Computed values

Within r²SCAN, zirconium replacing gallium in ordered Ga0.875Al0.125As [F-43m] (ordered alloy, 24g, As×4 at 2.46 Å on average) is found to have a closest zirconium–arsenic distance, charge state +1 of 2.60 Å, a zirconium displacement from the lattice site in the +1 charge state of 0.13 Å, a closest zirconium–arsenic distance, charge state 0 of 2.61 Å and a zirconium displacement from the lattice site in the 0 charge state of 0.05 Å.

An In atom (bonded to 5 O; to 6 O without the defect; 2.50 Å from the defect) at an O vacancy (charge +2; the missing O was bonded to 1 In and 3 Zn; nearest metals Zn at 2.1 Å, Zn at 2.1 Å, In at 2.5 Å, Zn at 2.8 Å and In at 3.3 Å) in amorphous indium zinc oxide with an atomic In:Zn ratio of 1:3 was studied in HSE06 on r2SCAN geometries (remark: such values missed their lab check, which had only other elements; a learned potential made the glass; the sign means little, as η is near 1), where its C_Q(¹¹⁵In) equals -274 MHz.

gaseous Ti(NH2)2(NMe2)2 (name: diamidobis(dimethylamido)titanium) was studied in binary-encounter-Bethe (BEB) theory on G0W0 levels//ωB97X-D3(BJ) (remark: not checked against measurements), where its total EI cross section (10 eV) equals 0.878 Å², its total EI cross section (12 eV) equals 2.27 Å², its total EI cross section (15 eV) equals 5.15 Å², its total EI cross section (20 eV) equals 11.3 Å², its total EI cross section (30 eV) equals 19.8 Å² and its total EI cross section (50 eV) equals 26.7 Å².

Within RPBE ΔSCF on r2SCAN+rVV10 geometries, a C atom (bonded to O and Co, and to Ir of the surface; one of 4 alike) of intact adsorbed dicobalt hexacarbonyl tert-butylacetylene on adsorbate-free Ir (111) facet (θ = 0.63 nm⁻²) (remark: not checked against measurements; partly dissociated, with a bond stretched by over 18%; at best metastable, as a reacted form is lower) is found to have a core-level C 1s binding-energy shift (relative to C bonded to O and Co in gaseous CCTBA, a mean over 6 such atoms, after adding the adsorbate-free surface's work function) of -1.99 eV.